DFT results

We ran hybrid DFT (HSE06) on defect-free O site near the all-amorphous interface of HfO2 on In2O3 (3.0 Å into the amorphous HfO2 from interface 2, total charge +1, reaction: O-H → H on another O, sought towards the channel's middle) (remark: one path at one site in one model; not checked against measurements) and found that its forward barrier is 0.49 eV, its reverse barrier is 0.35 eV and its reaction energy (final less initial state) is 0.14 eV.

When interstitial F in amorphous Ga-Zn-O with an Ga/Zn atomic ratio of 2/1 (at a site where it rests at charge -1 as a fluoride ion, with F bonded to Zn at 1.98 Å, Ga at 2.21 Å, Ga at 2.24 Å, Fermi level at the conduction band minimum, against ½F2) is calculated with DFT (r2SCAN) (remark: a learned potential made the glass; not checked against measurements; one site in one model; includes a lasting rearrangement of the glass), the formation energy (charge -1) is -3.45 eV.

We ran HSE06-D3(BJ)//r2SCAN+rVV10 on the reaction O-H* + PH3 → O-PH2* + H2 on amorphous HfO2 with 6.7 OH/nm² (1.19 nm² cell) (remark: not checked against measurements; one patch of a glass that a learned potential made) and found that its reaction energy (from the separated reactants to the adsorbed products) is -0.11 eV, its reaction energy (from the separated reactants to the separated products) is 0.00 eV and its desorption energy of the gaseous product is 0.11 eV.

When an O atom (bonded to 4 In at 2.11 to 2.27 Å) in amorphous In-Zn oxide (In:Zn = 1:1) (defect-free, quenched sample 4) is calculated with HSE06 on r2SCAN geometries (remark: such values missed their lab check; a learned potential made the glass), the quadrupole coupling C_Q of ¹⁷O is 1.27 MHz.

When a gallium monovacancy complexed with interstitial hydrogen (V_{Ga}–H_{i}) in monoclinic gallium(III) oxide (charge -2, at a 4-fold site of Ga, 4-fold site of Ga and a 4-fold site of Ga, C1 symmetry) is calculated with DFT (r2SCAN), the bond length H-O (at the defect) is 0.972 Å, the distance H···O (to the nearest acceptor that the defect's H faces) is 2.086 Å and the net spin moment is 0 μB.

We ran rev-vdW-DF2 on atomic Cl on the stepped Mo(321) surface (1.8 Cl atoms/nm², most stable site) and found that its height of Cl above the clean surface's top atoms is 2.07 Å, its distance from Cl to the nearest Mo is 2.45 Å and its Bader charge of Cl is -0.58 e.

When a Ga atom (bonded to 6 O at 1.89 to 2.16 Å) in a-InGaO (In:Ga = 1:5) (defect-free, quenched sample 1) is calculated with LAK on r2SCAN geometries (remark: such values missed their lab check; a learned potential made the glass), the quadrupole coupling C_Q of ⁷¹Ga is -5.2 MHz.

We ran PBE0-D3(BJ)/SMD//B3LYP-D4 on the aqueous cleavage of the Si-Ge bond of Si(SiH3)2(OH)-GeH3 (a cluster model of SiGe) by HF2⁻ (3 further explicit waters, etchant at 1 mol/L, associative path) (remark: this method missed its lab check; the change with temperature is unreliable; rough, as its top isn't a saddle; ωB97M-V's barriers for Ge and SiGe are far above those from measured etch rates) and found that its log10 of the Eyring rate per bond in s⁻¹ (80 °C, 1 mol/L of etchant) is 0.8.

We ran r2SCAN+rVV10 on tetragonal (P42/nmc) HfO2 with Zr on 50% of the cation sites, with the dopants filling adjacent cation planes in turn, normal to the polar phase's c axis (stress-free, Hf16Zr16O64 cell) (remark: this method missed its lab check) and found that its energy relative to the polar Pca21 phase is 53.9 meV per formula unit.

We ran HSE06-D3(BJ)//r2SCAN+rVV10 on pivalic acid adsorbed on methylated amorphous SiO2 (a model of SiOCH), with 2.8 Si-CH3 and 1.4 OH per nm² (1.45 nm² cell) (remark: not checked against measurements; one patch of a glass that a learned potential made; the slab may have a lower form) and found that its molecular adsorption energy (negative if bound) is -0.92 eV.

We ran CCSD(T)//ωB97X-D3(BJ) on the gas-phase dissociative electron attachment e⁻ + TiCl(NMe2) → TiCl + NMe2⁻ (remark: not checked against measurements) and found that its thermochemical threshold energy at 0 K is 3.32 eV.

When Sn on Al's site at the intrinsic stacking fault on (111) in AlP (space group F-43m) (charge +1, relative to its site in the bulk on the polar fault's lower-energy side) is calculated with r2SCAN (VASP) (remark: not checked against measurements; uncertain by about 0.005 eV from the potential step across the fault), the site energy (0.4 Å from the fault's middle towards the cation face, in hexagonal stacking) is 0.035 eV, the site energy (2.8 Å from the fault's middle towards the anion face, in hexagonal stacking) is 0.049 eV, the site energy (3.6 Å from the fault's middle towards the cation face, in cubic stacking) is 0.019 eV, the site energy (5.9 Å from the fault's middle towards the anion face, in cubic stacking) is 0.069 eV and the site energy (9.9 Å from the fault's middle towards the cation face, in cubic stacking) is -0.001 eV.

When tetragonal (P42/nmc) HfO2 with Mg on 6.25% of the cation sites and compensating vacancies on 3.12% of the O sites (clamped to the polar phase's (001) plane at +2% biaxial strain, in its own lowest orientation, one quasi-random Hf30Mg2O62 cell) is calculated with DFT (LDA) (remark: not checked against measurements; the tetragonal cell is distorted, and is tetragonal only on average), the shortest edge of the pseudocubic cell is 4.959 Å, the middle edge of the pseudocubic cell is 5.082 Å and the longest edge of the pseudocubic cell is 5.259 Å.

When a Zn atom (neighbours O at 1.92, 1.98, 1.99 and 2.03 Å; H at 1.71 Å; nearest metal Zn at 2.92 Å; 1.71 Å from the defect) at interstitial H (charge 0; as H on metal; nearest metals Zn at 1.7 Å, In at 2.2 Å, Ga at 2.7 Å, Ga at 3.1 Å and Ga at 3.2 Å) in amorphous InGaZnO4 is calculated with HSE06 on r2SCAN geometries (remark: a learned potential made the glass; the structure isn't a minimum in HSE06; this form is never the stable one in HSE06), the net s spin on the atom (in its PAW sphere) is -0.016 electrons, the net p spin on the atom (in its PAW sphere) is 0.001 electrons and the net d spin on the atom (in its PAW sphere) is 0.091 electrons.

We ran RPBE + a Boltzmann size-effect model on AuCu3-type YSn3 (space group Pm-3m) (averaged over orientations, single crystal with fully diffuse surfaces) (remark: not checked against measurements; its bulk resistivity comes from a calculation that missed its lab check; the phonons aren't converged) and found that its square-wire resistivity at 295 K (5 nm wide) is 44.6 μΩ cm, its square-wire resistivity at 295 K (10 nm wide) is 34.9 μΩ cm, its square-wire resistivity at 295 K (20 nm wide) is 30.3 μΩ cm and its square-wire resistivity at 295 K (50 nm wide) is 27.7 μΩ cm.

When an O atom (neighbours Ga at 1.89 Å (which has 5 O), In at 2.03 Å (4 O), In at 2.17 Å (5 O); 2.61 Å from the defect) at an O vacancy (charge +2; the missing O was bonded to 4 In; nearest metals In at 2.4 Å, Ga at 2.4 Å, In at 2.6 Å, In at 2.7 Å and In at 2.7 Å) in amorphous In-Ga-Zn-O (In:Ga:Zn = 3:1:1) (1 eV broadening, energy scale calibrated to ZnO's measured peak) is calculated with LAK with a full core hole on r2SCAN geometries (remark: such values missed their lab check; a learned potential made the glass; the structure isn't a minimum in HSE06), the onset of the O K-edge absorption (where the cross-section reaches 0.25 Mb) is 531.54 eV, the centroid of the O K-edge absorption (over 528 to 548 eV) is 538.17 eV, the peak energy of the O K-edge absorption (1st of 3 peaks) is 533.0 eV, the peak energy of the O K-edge absorption (2nd of 3 peaks) is 538.1 eV and the peak energy of the O K-edge absorption (3rd of 3 peaks) is 541.7 eV.